First-principles data

compound  space group  case  functional  remark  formation enthalpy [eV]
C15 HfFe2  Fd-3m  neutral Hf vacancy, 24-atom cell, Fe-rich  SCAN  doubtful: it includes the strain energy of another functional's geometry  3.09
Ir2PtNiSi4  Pm, monoclinic  V_Si[0] center (site 3 of 4), 32-atom cell, from the pure elements  MACE-MPA-0 (machine-learned potential)  -  2.31
rutile MgF2  P4_2/mnm, tetragonal  V_Mg[0] center, 24-atom cell, F-rich  DFT-PBEsol  doubtful: it includes the strain energy of another functional's geometry  2.28
Y3InP4  Pm-3m, cubic  Y_In[0] center, 32-atom cell, from the pure elements  DFT-PBEsol  -  -3.64
Ti3Ta3C4N2  P4mm  neutral N vacancy (next to 2 Ta and 4 Ti), 48-atom cell, from the pure elements  MACE-MPA-0 (machine-learned potential)  -  2.22
InAlPAs  R3m, rhombohedral  As_In[0] center, 28-atom cell, from the pure elements  DFT-PBE  -  1.28
SnSiO4  Cmmm, orthorhombic  V_O[0] center (next to 1 Si and 2 Sn), under +1.5% of biaxial strain in the (001) plane ({001} on the underlying tetragonal axes), 24-atom cell, from the pure elements  SevenNet-0+D3(BJ) (machine-learned potential)  -  4.38
WNbSe2Te2  P3m1, trigonal  W_Nb[0] center, 24-atom cell, from the pure elements  PBE+D3(BJ)  -  0.92
Hg3ZnSe2Te2  P1  neutral Hg vacancy (next to 1 Se and 3 Te), 32-atom cell, from the pure elements  AM05  doubtful: it includes the strain energy of another functional's geometry  1.71
Fe2Co21B6  Fm-3m, cubic  V_B[0] center, 29-atom cell, from the pure elements  SevenNet-0 (machine-learned potential)  -  1.59
LiFeTiO4  C2  neutral O interstitial, 28-atom cell, from the pure elements  DFT-PBE  -  2.05
Li2AgSn  F-43m, cubic  V_Ag[0] center, 32-atom cell, from the pure elements  PET-OMat-S (machine-learned potential)  -  1.00
Ge3Si3N8  P-6, hexagonal  Ge_Si[0] center, 28-atom cell, from the pure elements  DFT (LDA)  doubtful: it includes the strain energy of another functional's geometry  2.50
ZrMoN2  P-6m2, hexagonal  Mo_Zr[0] center, 32-atom cell, from the pure elements  DFT-PBE  doubtful: it includes the strain energy of another functional's geometry  2.92
Y2Sc3InN6  Cm  neutral Y-on-Sc antisite (site 3 of 3), 24-atom cell, from the pure elements  DFT-PBE  doubtful: it includes the strain energy of another functional's geometry  0.60
MAX-phase Mo2GaC  -  N_i[0] center, 32-atom cell, from the pure elements  DFT-PBEsol  -  0.07